Computed values

compound & system & method & remark & N 1s core-level shift relative to N bonded to 2 C and one Hf in gas-phase Hf(NEtMe)4 [eV] & nitrogen 1s chemical shift (initial-state part only) vs. N bonded to 2 C and Hf in gas-phase tetrakis(ethylmethylamino)hafnium [eV] & N 1s BE shift due to core-hole screening, relative to N coordinated by 2 C and Hf in gas-phase TEMAH [eV] \\
\hline
α-cristobalite SiO2(101) with 4.9 single silanols per nm² & N atom (in C9H24HfN3O3; bonded to 2 C and Hf; one of 3 alike) of the adsorbed product of the step O-Hf(NEtMe)3* + O3 → O-Hf(NEtMe)2(NMeCHMe-OOOH)* (earlier: Hf(NEtMe)4 binds at O-H and loses NEtMe as HNEtMe), coverage 0.61 per nm² & r2SCAN ΔSCF on r2SCAN+rVV10 geometries & not checked against measurements; the product may have lower forms & 0.13 & 0.63 & -0.50 \\